DFT results

| compound | space group | case | method | remark | γ$_{surf}$ [J/m²] |
|---|---|---|---|---|---|
| PdAuSn$_8$ (010) | C222, #21 | 11.5 Å film | DFT-r2SCAN | doubtful: it includes the strain energy of another functional's geometry | 0.4 |
| Cs$_2$TaCl$_6$ (111) | Fm$\bar{3}$m, #225 | 6.1 Å film | DFT-PBE | - | 0.1 |